Relaxed structures from a DFT study of these cases:
- tetrakis(dimethylamido)hafnium adsorbed on a full inhibitor layer of CF3C2H4SH (bound by CF3C2H4SH → C3H4SF3* + ½ H2; 5.7 per nm²) on bare Ru(0001)
- the reaction Hf(NMe2)4 → C8H23HfN4* + H* (by C-H scission; Hf(NMe2)4 = tetrakis(dimethylamido)hafnium) at a full inhibitor layer of CF3C2H4SH (bound by CF3C2H4SH → C3H4SF3* + ½ H2; 5.7 per nm²) on bare Ru(0001)
- the reaction Hf(NMe2)4 → Hf(NMe2)3* + NMe2* (Hf(NMe2)4 = tetrakis(dimethylamido)hafnium) at a full inhibitor layer of CF3C2H4SH (bound by CF3C2H4SH → C3H4SF3* + ½ H2; 5.7 per nm²) on bare Ru(0001)
- the reaction [C3H4F3S]* + Hf(NMe2)4 → NMe2* + [C3H4F3S]Hf(NMe2)3 (Hf(NMe2)4 = tetrakis(dimethylamido)hafnium) at a full inhibitor layer of CF3C2H4SH (bound by CF3C2H4SH → C3H4SF3* + ½ H2; 5.7 per nm²) on bare Ru(0001)
- tetrakis(dimethylamido)hafnium adsorbed on a full inhibitor layer of CF3C2H4SH (bound by CF3C2H4SH → C3H4SF3* + ½ H2; 5.7 per nm²), less one molecule per cell, on bare Ru(0001)
- the reaction Hf(NMe2)4 → C8H23HfN4* + H* (by C-H scission; Hf(NMe2)4 = tetrakis(dimethylamido)hafnium) at a full inhibitor layer of CF3C2H4SH (bound by CF3C2H4SH → C3H4SF3* + ½ H2; 5.7 per nm²), less one molecule per cell, on bare Ru(0001)
- the reaction [C3H4F3S]* + Hf(NMe2)4 → NMe2* + [C3H4F3S]Hf(NMe2)3 (Hf(NMe2)4 = tetrakis(dimethylamido)hafnium) at a full inhibitor layer of CF3C2H4SH (bound by CF3C2H4SH → C3H4SF3* + ½ H2; 5.7 per nm²), less one molecule per cell, on bare Ru(0001)
- the reaction Hf(NMe2)4 → Hf(NMe2)3* + NMe2* (Hf(NMe2)4 = tetrakis(dimethylamido)hafnium) at a full inhibitor layer of CF3C2H4SH (bound by CF3C2H4SH → C3H4SF3* + ½ H2; 5.7 per nm²), less one molecule per cell, on bare Ru(0001)

They can include metastable forms and reference structures, such as a clean host or a free molecule. Learned potentials proposed many of the starting structures, and made any amorphous part.

A slab (C32F24H56HfN4Ru100S8), relaxed in r2SCAN+rVV10 with the first 50 atoms held:
225
Lattice="13.485 0 0 -6.7425 11.6784 0 0 0 32.5" pbc="T T F"
Ru 0 1.557 6
Ru 2.697 1.557 6
Ru 5.394 1.557 6
Ru 8.091 1.557 6
Ru 10.788 1.557 6
Ru -1.349 3.893 6
Ru 1.348 3.893 6
Ru 4.045 3.893 6
Ru 6.742 3.893 6
Ru 9.439 3.893 6
Ru -2.697 6.229 6
Ru 0 6.229 6
Ru 2.697 6.229 6
Ru 5.394 6.229 6
Ru 8.091 6.229 6
Ru -4.046 8.564 6
Ru -1.349 8.564 6
Ru 1.348 8.564 6
Ru 4.045 8.564 6
Ru 6.742 8.564 6
Ru -5.394 10.9 6
Ru -2.697 10.9 6
Ru 0 10.9 6
Ru 2.697 10.9 6
Ru 5.394 10.9 6
Ru 1.348 0.779 8.126
Ru 4.045 0.779 8.126
Ru 6.742 0.779 8.126
Ru 9.439 0.779 8.126
Ru 12.136 0.779 8.126
Ru 0 3.114 8.126
Ru 2.697 3.114 8.126
Ru 5.394 3.114 8.126
Ru 8.091 3.114 8.126
Ru 10.788 3.114 8.126
Ru -1.349 5.45 8.126
Ru 1.348 5.45 8.126
Ru 4.045 5.45 8.126
Ru 6.742 5.45 8.126
Ru 9.439 5.45 8.126
Ru -2.697 7.786 8.126
Ru 0 7.786 8.126
Ru 2.697 7.786 8.126
Ru 5.394 7.786 8.126
Ru 8.091 7.786 8.126
Ru -4.046 10.121 8.126
Ru -1.349 10.121 8.126
Ru 1.348 10.121 8.126
Ru 4.045 10.121 8.126
Ru 6.742 10.121 8.126
Ru 0 1.555 10.232
Ru 5.398 1.564 10.231
Ru 8.096 1.557 10.238
Ru -1.346 3.889 10.238
Ru 4.051 3.891 10.242
Ru 6.742 3.886 10.245
Ru 9.442 3.883 10.244
Ru -2.696 6.232 10.232
Ru 2.704 6.226 10.234
Ru 5.403 6.23 10.246
Ru 8.093 6.223 10.248
Ru 1.362 8.573 10.247
Ru 6.746 8.562 10.227
Ru -5.399 10.892 10.249
Ru -2.686 10.897 10.248
Ru 0.017 10.903 10.236
Ru 2.693 1.56 10.257
Ru 10.801 1.563 10.252
Ru 1.355 3.884 10.257
Ru -0.004 6.236 10.256
Ru -4.036 8.556 10.255
Ru -1.329 8.571 10.269
Ru 4.049 8.557 10.254
Ru 2.668 10.877 10.283
Ru 5.399 10.901 10.25
Ru 1.349 0.78 12.323
Ru 4.008 0.76 12.29
Ru 6.73 0.792 12.279
Ru 9.474 0.792 12.304
Ru 12.127 0.757 12.298
Ru -0.024 3.094 12.318
Ru 2.701 3.111 12.325
Ru 5.428 3.107 12.334
Ru 8.113 3.134 12.342
Ru -1.331 5.447 12.325
Ru 6.764 5.432 12.272
Ru 1.339 5.451 12.303
Ru 4.058 5.454 12.305
Ru 9.452 5.457 12.281
Ru -2.675 7.769 12.309
Ru -0.046 7.782 12.332
Ru 2.735 7.752 12.307
Ru 5.386 7.751 12.334
Ru -3.986 10.101 12.313
Ru -1.366 10.095 12.314
Ru 4.084 10.131 12.312
Ru 6.744 10.122 12.319
Ru 10.736 3.166 12.351
Ru 8.1 7.771 12.361
Ru 1.34 10.124 12.577
H -4.036 7.056 13.384
S 2.672 0.073 14.098
S 4.147 3.972 14.082
S -0.03 4.646 14.059
S 1.593 8.401 14.144
S 6.757 8.572 14.061
S 4.095 11.614 14.13
S -0.016 11.241 14.177
S 9.428 3.134 14.325
H 8.455 5.322 14.691
C 9.156 4.711 15.267
H 10.095 5.263 15.34
H 12.272 1.43 15.372
H 6.964 1.617 15.393
H 6.145 11.44 15.377
C 12 0.384 15.519
H 8.429 0.635 15.537
H 3.517 8.856 15.518
C 7.34 0.614 15.602
H 5.644 5.136 15.557
C 3.08 0.891 15.71
H 4.157 1.07 15.709
H 2.562 1.851 15.679
C 4.589 4.869 15.664
H 3.992 5.783 15.657
H 7.995 7.295 15.682
C 7.539 8.284 15.725
C 2.448 8.972 15.707
C -0.578 4.838 15.814
H -5.156 9.036 15.794
H 2.221 10.032 15.814
H -0.933 5.867 15.9
H -1.409 4.146 15.954
H 1.459 5.108 16.427
H 7.851 3.57 16.571
C 8.547 4.408 16.628
C 11.29 0.159 16.839
H 4.906 3.084 16.843
H 0.827 3.492 16.762
C 0.575 4.555 16.757
H 2.28 7.112 16.796
H 5.751 7.628 16.758
C 6.518 8.403 16.84
H 6.019 9.372 16.812
H -5.171 11.459 16.79
C 2.632 0.025 16.872
H 5.735 0.018 16.908
C 6.825 0.062 16.914
H 10.396 0.778 16.888
H 3.268 3.722 16.932
C 4.321 4.004 16.879
H 0.873 8.159 16.945
C 1.964 8.154 16.887
H -3.555 10.761 16.891
H 7.988 5.268 16.996
H 4.237 10.798 16.959
H 0.459 10.732 17.081
F 10.296 3.002 17.424
H -1.404 9.198 17.533
H -2.919 7.622 17.579
C 9.564 4.099 17.681
F 10.459 5.115 17.806
F -0.77 1.715 17.923
C 12.133 0.506 18.032
C 7.226 0.89 18.105
F 6.7 2.135 18.062
C 2.828 0.695 18.205
F 8.556 1.035 18.214
C 4.65 4.69 18.175
C 0.312 4.962 18.183
C 7.15 8.264 18.196
C 2.489 8.65 18.207
F 3.833 8.678 18.249
F 6.407 11.297 18.213
F 2.088 1.811 18.335
F 5.972 4.939 18.3
F 4.03 5.89 18.286
F -0.113 6.254 18.271
F 4.12 1.065 18.403
F 7.723 7.04 18.354
F 8.142 9.165 18.396
F 2.079 9.914 18.485
C -1.362 9.392 18.609
C -2.928 7.633 18.668
F -0.619 4.22 18.796
H -1.698 10.41 18.809
F 9.008 3.936 18.898
F 1.435 4.877 18.925
H -0.331 9.309 18.957
F 11.422 0.504 19.172
F 4.287 3.959 19.242
H -3.562 6.934 19.193
F 2.073 7.887 19.238
F 6.286 8.411 19.208
F -4.23 11.563 19.236
F 6.805 0.342 19.27
N -2.2 8.455 19.338
H 8.107 6.785 20.927
H 0.807 6.534 20.956
H 4.666 0.328 21.053
H -0.897 6.124 21.114
H 8.586 8.464 21.173
H -0.847 10.765 21.289
Hf -2.219 8.438 21.531
C -0.045 6.58 21.641
C 8.571 7.471 21.647
H 9.557 4.97 21.801
C -1.71 11.255 21.762
H 1.639 8.662 21.93
N -3.569 7.039 22.005
N -0.344 7.954 22.029
H -4.371 11.615 21.968
N -2.742 10.284 22.097
C 9.94 5.692 22.534
H 0.174 5.949 22.512
H 7.914 7.539 22.523
C 0.794 8.618 22.628
H 5.409 0.096 22.653
C -3.918 10.904 22.669
H -2.528 5.403 22.8
H 0.534 9.636 22.92
H -4.664 10.149 22.924
H 9.318 5.611 23.436
H 1.133 8.085 23.526
H -3.667 11.453 23.587

A slab (C24F24H32Ru100S8), relaxed in r2SCAN+rVV10 with the first 50 atoms held:
188
Lattice="13.485 0 0 -6.7425 11.6784 0 0 0 27.5" pbc="T T F"
Ru 0 1.557 6
Ru 2.697 1.557 6
Ru 5.394 1.557 6
Ru 8.091 1.557 6
Ru 10.788 1.557 6
Ru -1.349 3.893 6
Ru 1.348 3.893 6
Ru 4.045 3.893 6
Ru 6.742 3.893 6
Ru 9.439 3.893 6
Ru -2.697 6.229 6
Ru 0 6.229 6
Ru 2.697 6.229 6
Ru 5.394 6.229 6
Ru 8.091 6.229 6
Ru -4.046 8.564 6
Ru -1.349 8.564 6
Ru 1.348 8.564 6
Ru 4.045 8.564 6
Ru 6.742 8.564 6
Ru -5.394 10.9 6
Ru -2.697 10.9 6
Ru 0 10.9 6
Ru 2.697 10.9 6
Ru 5.394 10.9 6
Ru 1.348 0.779 8.126
Ru 4.045 0.779 8.126
Ru 6.742 0.779 8.126
Ru 9.439 0.779 8.126
Ru 12.136 0.779 8.126
Ru 0 3.114 8.126
Ru 2.697 3.114 8.126
Ru 5.394 3.114 8.126
Ru 8.091 3.114 8.126
Ru 10.788 3.114 8.126
Ru -1.349 5.45 8.126
Ru 1.348 5.45 8.126
Ru 4.045 5.45 8.126
Ru 6.742 5.45 8.126
Ru 9.439 5.45 8.126
Ru -2.697 7.786 8.126
Ru 0 7.786 8.126
Ru 2.697 7.786 8.126
Ru 5.394 7.786 8.126
Ru 8.091 7.786 8.126
Ru -4.046 10.121 8.126
Ru -1.349 10.121 8.126
Ru 1.348 10.121 8.126
Ru 4.045 10.121 8.126
Ru 6.742 10.121 8.126
Ru -0.001 1.556 10.232
Ru 5.398 1.563 10.228
Ru 8.097 1.56 10.235
Ru -1.347 3.891 10.239
Ru 4.051 3.893 10.242
Ru 6.743 3.886 10.244
Ru 9.441 3.886 10.249
Ru -2.7 6.233 10.233
Ru 2.702 6.227 10.232
Ru 5.402 6.23 10.248
Ru 8.091 6.222 10.242
Ru 1.361 8.572 10.247
Ru 6.748 8.561 10.231
Ru 0.016 10.904 10.235
Ru 5.399 10.902 10.248
Ru 2.692 1.559 10.258
Ru 10.799 1.562 10.252
Ru 1.353 3.886 10.258
Ru -0.007 6.236 10.26
Ru -4.034 8.558 10.25
Ru -1.336 8.567 10.282
Ru 4.052 8.557 10.253
Ru -5.399 10.893 10.253
Ru -2.687 10.897 10.253
Ru 2.668 10.877 10.283
Ru 1.349 0.78 12.324
Ru 4.007 0.762 12.294
Ru 6.732 0.802 12.276
Ru 9.476 0.791 12.309
Ru 12.128 0.753 12.296
Ru -0.022 3.097 12.319
Ru 2.706 3.115 12.326
Ru 5.431 3.106 12.331
Ru 8.117 3.135 12.348
Ru 10.736 3.162 12.35
Ru 1.332 5.445 12.307
Ru 6.77 5.439 12.27
Ru -1.343 5.454 12.332
Ru 4.057 5.459 12.302
Ru 9.444 5.471 12.278
Ru -2.697 7.761 12.295
Ru -0.042 7.781 12.339
Ru 2.738 7.751 12.303
Ru 5.395 7.754 12.335
Ru 8.122 7.763 12.319
Ru -3.991 10.094 12.319
Ru -1.362 10.101 12.324
Ru 4.085 10.129 12.312
Ru 6.75 10.11 12.322
Ru 1.345 10.12 12.563
S 2.675 0.087 14.101
S 4.154 3.976 14.074
S -0.036 4.66 14.059
S 1.588 8.4 14.133
S 6.838 8.554 14.057
S -0.051 11.208 14.139
S 4.075 11.631 14.114
S 9.44 3.167 14.327
H 8.688 5.478 14.566
C 9.282 4.798 15.197
H 12.228 1.471 15.345
H 10.276 5.236 15.301
H 6.861 1.518 15.444
C 11.907 0.446 15.537
H 5.647 5.173 15.503
H 3.489 8.896 15.498
H 6.031 11.461 15.471
C 7.235 0.511 15.634
H 8.325 0.542 15.588
H 2.542 1.902 15.622
C 4.603 4.88 15.639
H 3.984 5.78 15.638
C 3.031 0.93 15.709
H 4.11 1.081 15.743
H 8.276 7.522 15.671
C 7.653 8.414 15.72
C 2.42 8.968 15.701
C -0.504 4.904 15.825
H -5.181 9.288 15.776
H 2.153 10.018 15.82
H -0.812 5.948 15.904
H -1.361 4.253 16.002
H 1.547 5.113 16.431
H 7.903 3.76 16.526
C 8.592 4.608 16.543
H 0.87 3.507 16.737
C 0.65 4.576 16.747
C 11.141 0.323 16.838
H 5.001 3.124 16.841
H 8.017 5.492 16.815
H 2.326 7.098 16.78
H 6.001 7.482 16.771
H -5.294 11.603 16.794
C 2.518 0.122 16.884
H 10.332 1.049 16.868
C 4.387 4.024 16.869
C 1.987 8.129 16.885
C 6.648 8.359 16.851
H 6.012 9.245 16.859
H -1.128 11.573 16.931
C -0.038 11.614 16.93
H 3.346 3.716 16.961
H 0.901 8.114 16.989
H -3.71 10.84 16.958
H 3.97 11.007 16.968
H 0.331 10.606 17.111
F 10.356 3.304 17.442
C 9.568 4.387 17.666
F -3.079 5.439 17.802
F -0.767 1.726 17.898
C 12.026 0.576 18.027
F 6.626 2.045 18.013
C 7.114 0.781 18.114
C 4.732 4.765 18.136
F 3.907 8.741 18.129
C 2.725 0.847 18.192
F 8.451 0.91 18.21
F 2.067 2.029 18.215
C 0.373 4.967 18.183
F 6.042 5.097 18.181
F 4.046 5.929 18.226
C 7.336 8.293 18.196
C 2.559 8.646 18.184
F 6.212 11.272 18.17
F -0.002 6.265 18.276
F 8.092 7.179 18.315
F 4.032 1.135 18.392
F -5.314 9.337 18.377
F 2.107 9.892 18.463
F -0.6 4.241 18.738
F 8.957 4.199 18.837
F 1.479 4.819 18.933
F 2.307 0.136 19.237
F 11.337 0.636 19.166
F 4.458 4.047 19.224
F 2.246 7.868 19.218
F 6.462 8.294 19.203
F 6.671 0.269 19.263

A slab (C32F24H56HfN4Ru100S8), relaxed in r2SCAN+rVV10 with the first 50 atoms held:
225
Lattice="13.485 0 0 -6.7425 11.6784 0 0 0 32.5" pbc="T T F"
Ru 0 1.557 6
Ru 2.697 1.557 6
Ru 5.394 1.557 6
Ru 8.091 1.557 6
Ru 10.788 1.557 6
Ru -1.349 3.893 6
Ru 1.348 3.893 6
Ru 4.045 3.893 6
Ru 6.742 3.893 6
Ru 9.439 3.893 6
Ru -2.697 6.229 6
Ru 0 6.229 6
Ru 2.697 6.229 6
Ru 5.394 6.229 6
Ru 8.091 6.229 6
Ru -4.046 8.564 6
Ru -1.349 8.564 6
Ru 1.348 8.564 6
Ru 4.045 8.564 6
Ru 6.742 8.564 6
Ru -5.394 10.9 6
Ru -2.697 10.9 6
Ru 0 10.9 6
Ru 2.697 10.9 6
Ru 5.394 10.9 6
Ru 1.348 0.779 8.126
Ru 4.045 0.779 8.126
Ru 6.742 0.779 8.126
Ru 9.439 0.779 8.126
Ru 12.136 0.779 8.126
Ru 0 3.114 8.126
Ru 2.697 3.114 8.126
Ru 5.394 3.114 8.126
Ru 8.091 3.114 8.126
Ru 10.788 3.114 8.126
Ru -1.349 5.45 8.126
Ru 1.348 5.45 8.126
Ru 4.045 5.45 8.126
Ru 6.742 5.45 8.126
Ru 9.439 5.45 8.126
Ru -2.697 7.786 8.126
Ru 0 7.786 8.126
Ru 2.697 7.786 8.126
Ru 5.394 7.786 8.126
Ru 8.091 7.786 8.126
Ru -4.046 10.121 8.126
Ru -1.349 10.121 8.126
Ru 1.348 10.121 8.126
Ru 4.045 10.121 8.126
Ru 6.742 10.121 8.126
Ru -0.001 1.557 10.237
Ru 8.093 1.551 10.245
Ru -1.352 3.888 10.246
Ru 4.048 3.894 10.235
Ru 6.74 3.893 10.246
Ru 9.44 3.896 10.233
Ru -2.702 6.234 10.246
Ru 2.711 6.227 10.232
Ru 6.751 8.563 10.238
Ru -5.401 10.9 10.246
Ru -2.692 10.896 10.245
Ru 0.013 10.901 10.225
Ru 5.396 10.909 10.245
Ru 2.691 1.558 10.25
Ru 5.399 1.555 10.251
Ru 10.795 1.559 10.256
Ru 1.352 3.882 10.251
Ru 0.002 6.231 10.25
Ru 5.405 6.236 10.256
Ru 8.102 6.223 10.258
Ru -4.036 8.554 10.257
Ru -1.343 8.555 10.263
Ru 1.359 8.579 10.254
Ru 4.057 8.563 10.256
Ru 2.665 10.875 10.287
Ru 1.352 0.775 12.323
Ru 3.992 0.758 12.309
Ru 6.736 0.826 12.31
Ru 9.471 0.787 12.322
Ru 12.122 0.758 12.305
Ru -0.006 3.087 12.321
Ru 2.713 3.12 12.319
Ru 5.426 3.108 12.325
Ru 8.081 3.112 12.306
Ru 10.782 3.116 12.319
Ru 1.333 5.437 12.288
Ru -1.315 5.467 12.322
Ru 4.056 5.484 12.315
Ru 6.751 5.451 12.275
Ru 9.453 5.488 12.34
Ru -2.698 7.775 12.298
Ru -0.045 7.77 12.325
Ru 2.738 7.753 12.305
Ru 5.393 7.768 12.325
Ru 8.113 7.776 12.334
Ru -4.006 10.09 12.302
Ru -1.381 10.093 12.311
Ru 4.08 10.127 12.319
Ru 6.752 10.104 12.309
Ru 1.358 10.078 12.571
S 9.402 3.842 14.034
S 4.07 3.96 14.012
S -0.196 11.045 14.002
S 10.808 0.009 14.115
S 0.031 4.715 14.056
S 6.891 8.651 14.101
S 2.637 0.152 14.151
S 1.616 8.375 14.165
H 2.442 2.192 15.319
H 7.282 2.25 15.264
H -4.722 9.295 15.449
H 12.73 0.236 15.522
H 11.738 1.697 15.534
C 11.712 0.609 15.626
F 7.746 6.139 15.561
H 3.498 8.691 15.638
H -2.474 10.221 15.597
C 2.81 1.222 15.65
H 0.128 6.393 15.71
C 2.442 8.944 15.741
C 7.716 9.129 15.702
H 2.352 10.03 15.741
C 9.079 3.322 15.782
C 3.967 4.221 15.833
C -0.002 5.313 15.79
C -0.468 10.962 15.826
H 3.878 1.291 15.861
H 9.707 2.444 15.923
H 6.994 3.871 15.899
H -2.147 5.362 15.861
H 3.973 6.381 15.852
H -1.303 8.948 15.892
C 7.621 2.985 16.004
H 5.577 5.664 15.95
H 7.266 10.082 15.979
H 5.987 0.294 16.109
H 2.909 4.149 16.087
C -1.569 9.974 16.16
H 4.493 3.39 16.301
H 0.847 4.872 16.314
C 4.542 5.548 16.275
H 0.478 10.732 16.311
H 9.422 4.118 16.443
C -1.318 4.943 16.436
F -3.927 6.974 16.398
H -1.437 3.86 16.487
H 0.98 0.622 16.634
C 8.237 6.828 16.62
H 9.929 0.22 16.784
C 7.54 8.139 16.83
C 11.011 0.126 16.883
C 2.042 0.725 16.857
H 0.701 8.368 16.904
H 6.488 7.929 17.018
C 1.79 8.308 16.955
H 2.05 7.253 17.051
H 4.49 10.755 17.082
H -4.329 11.443 17.215
C 7.393 2.417 17.38
F 8.076 1.259 17.565
F 6.088 2.12 17.573
C -1.909 10.011 17.63
F 1.401 2.821 17.742
F 8.091 6.024 17.688
H 7.957 8.56 17.749
C -1.414 5.47 17.843
C 4.502 5.633 17.782
F -1.326 6.822 17.871
F -3.051 9.332 17.879
C 2.146 1.714 17.997
F 11.097 2.219 17.993
C 11.389 0.903 18.116
F -2.107 11.273 18.069
F 3.408 2.144 18.195
F 3.234 5.543 18.246
F 5.001 6.802 18.23
C 2.186 8.986 18.243
F 1.781 10.275 18.273
F 12.713 0.827 18.368
F 7.766 3.247 18.36
F 5.209 4.656 18.364
F -2.583 5.136 18.413
F 3.528 9.009 18.41
F -0.95 9.479 18.401
F -0.43 5.002 18.63
F 10.745 0.457 19.2
F 1.72 1.2 19.155
F 1.66 8.373 19.307
H -3.849 7.307 19.372
H 7.261 10.119 19.356
H 6.404 8.577 19.59
H 5.519 10.103 19.708
C 6.475 9.616 19.947
H 8.695 5.086 19.964
C -3.915 7.574 20.436
H -4.067 8.655 20.505
H 3.584 6.45 20.694
H -2.929 7.347 20.874
C 8.678 5.425 21.007
H 4.032 8.142 20.958
N 8.505 6.86 21.106
C 3.945 7.168 21.443
N 6.762 9.647 21.364
H -5.812 11.553 21.396
H 7.862 4.898 21.509
H 9.623 5.1 21.47
H 5.934 11.557 21.718
H 4.915 4.665 21.908
C 6.862 10.991 21.882
N 5.213 6.765 22.008
Hf 6.979 7.777 22.11
H 3.163 7.246 22.215
C 5.139 5.461 22.634
H 7.062 10.965 22.954
H 6.088 5.207 23.121
H 4.361 5.428 23.411
H -3.899 7.869 23.743
N 7.513 7.918 24.068
C 8.872 7.925 24.568
H 5.526 7.941 24.75
C 6.545 7.965 25.145
H -4.398 8.839 25.142
H 9.064 7.072 25.236
H 6.651 8.881 25.744
H 6.66 7.113 25.833
